Simulation summary

SnMn4Ti (#216) by DFT (r2SCAN) -> electrons per atom (filled shells, Ti 3d) 3.0, band centre from the Fermi level (filled shells, Ti 3d) -1.72 eV, electrons per atom (filled shells, Mn 3d) 5.8, band centre from the Fermi level (filled shells, Mn 3d) -2.44 eV, electrons per atom (filled shells, Sn 5s) 1.4, band centre from the Fermi level (filled shells, Sn 5s) -8.71 eV